tetragonal Li₃SbTe₄ (I-42m) by DFT-r2SCAN -> frequency of the lowest Γ-point optical mode (negative values denote imaginary frequencies) 32.94 cm^-1
tetragonal AlZn₂CuS₄ (I-4) by DFT-r2SCAN -> frequency of the lowest Γ-point optical mode (negative values denote imaginary frequencies) 91.14 cm^-1
cubic Al₈Pt₃Ni (Pm-3m) by EAM (force field) -> frequency of the lowest Γ-point optical mode (negative values denote imaginary frequencies) 15.39 cm^-1
tetragonal Al₅P₄As (I-4m2), at 2 GPa by DFT-PBEsol -> frequency of the lowest Γ-point optical mode (negative values denote imaginary frequencies) 81.92 cm^-1, κ_l,avg (300 K) 39.17 W/m-K, phonon thermal conductivity κ_ph in the plane normal to c at 300 K 45.48 W/m-K, average lattice thermal conductivity of the isotopically pure crystal at 300 K 39.17 W/m-K
tetragonal K₂Rb₂OBr₂ (I4/mmm) by MACE-MPA-0 (machine-learned potential) -> frequency of the lowest Γ-point optical mode (negative values denote imaginary frequencies) 42.85 cm^-1
triclinic BiMgSbF₁₂ (P1), +3% biaxial strain in the (001) plane, other dimensions held by HSE06+D3(BJ) -> frequency of the lowest Γ-point optical mode (negative values denote imaginary frequencies) 62.48 cm^-1
tetragonal HgRb₂SiSe₄ (I-42m) by BLYP -> frequency of the lowest Γ-point optical mode (negative values denote imaginary frequencies) 36.99 cm^-1
Li2MoOF5 (Cm) by PET-OMat-S (machine-learned potential) -> frequency of the lowest Γ-point optical mode (negative values denote imaginary frequencies) 159.1 cm^-1